am-InGaZnO4, Zn atom (bonded to 5 O; to 6 O without the defect; 2.29 Å from the defect) at interstitial H (charge -1; as a hydroxyl; nearest metals Zn at 2.3 Å, Ga at 2.4 Å, Zn at 2.6 Å, Ga at 2.7 Å and Zn at 2.7 Å) by LAK on r2SCAN geometries (remark: such values missed their lab check; a learned potential made the glass; the structure isn't a minimum in HSE06; it may ionize in a larger cell; metals trap two of the electrons, and in HSE06 such forms are almost never as stable as charge +1; includes a lasting rearrangement of the glass; the sign means little, as η is near 1) => quadrupole coupling C_Q of ⁶⁷Zn -22.6 MHz
clean Ru(0001) surface, band of the symmetric Ru-O stretch of O bonded to C and three Ru (mixed with the skeletal bend at Ru bonded to O and 9 Ru; motion of the slab's own bonds; one mode per cell) at the reacting site before the step OMe* + H* → MeOH (earlier: MeOH dissociates at a bond to H), A_cell = 1.0 nm² by DFT-PBEsol => mean length of the stretching bonds 2.130 Å
gaseous GeCl4, name: germanium tetrachloride by ωB97M-V//ωB97X-D3(BJ) => change in the cation's energy on relaxing from the neutral's geometry -0.74 eV, change in the anion's energy on relaxing from the neutral's geometry -1.25 eV
H-covered Si(111) with one adatom bound to each topmost Si, etch step (*Si)3Si• + CHF3(g) → (*Si)3SiF + CHF2(g) (the dangling bond taking F from CHF3), 1.15 nm² slab model by HSE06-D3(BJ)//r2SCAN+rVV10 with a CCSD(T) cluster correction (remark: not checked against measurements) => adsorption energy before reaction (negative if bound) -0.13 eV, reaction energy (from the separated reactants to the separated products) -0.30 eV, reaction energy (from the separated reactants to the adsorbed products, before desorption) -0.42 eV, desorption energy of the gaseous product 0.12 eV
monoclinic HfO2 [P21/c], Mg_Hf, dopant-favourable growth limit, (Δμ_Mg, Δμ_Hf) = (-4.85, -9.21) eV with respect to the elements by r2SCAN with HSE06 band edges + a polaron self-interaction correction (remark: not checked against measurements) => formation energy with Fermi level at valence band top (charge -1) 4.35 eV
dissociation of adsorbed CH3NH2 into adsorbed CH2NH2 and H on the Al/Co-terminated CoAl(110) surface by harmonic transition-state theory on RPBE//rev-vdW-DF2 => log10 of the forward rate constant in s⁻¹ (200 °C) 3.4, log10 of the forward rate constant in s⁻¹ (300 °C) 5.0, log10 of the forward rate constant in s⁻¹ (400 °C) 6.2, log10 of the backward rate constant in s⁻¹ (300 °C, per site at unit coverages) 5.1, log10 of the reaction probability per collision from the gas (300 °C) -8.2
SiO2 (amorphous, 4.1 surface OH per nm²), C atom (bonded to 3 H and N; one of 6 alike) of intact adsorbed Al(NMe2)3, areal coverage of 0.69 per square nanometer by r2SCAN on r2SCAN+rVV10 geometries (remark: one small patch, and a learned potential made the glass; the surface is metastable, as it has a lower form; at best metastable, as a reacted form is lower) => Bader charge of C (ground state) 0.27 e, Bader charge of C (with the core hole, counting its charge) -0.78 e, adsorbate's gain of Bader electrons with the core hole (which overstates the charge transfer) 0.11, range of the initial-state C 1s shifts over the like atoms (highest less lowest) 0.49 eV
elementary step CH3C(CH3)N* + O* → CH3C(CH2)N* + OH* on Mo(321) by harmonic transition-state theory on optB88-vdW//rev-vdW-DF2 (remark: the same calculation in rev-vdW-DF2 missed its lab check on barriers) => log10 of the forward rate constant in s⁻¹ (200 °C, per site at unit coverages) 0.5, log10 of the forward rate constant in s⁻¹ (300 °C, per site at unit coverages) 2.6, log10 of the forward rate constant in s⁻¹ (400 °C, per site at unit coverages) 4.1, log10 of the backward rate constant in s⁻¹ (300 °C, per site at unit coverages) 3.3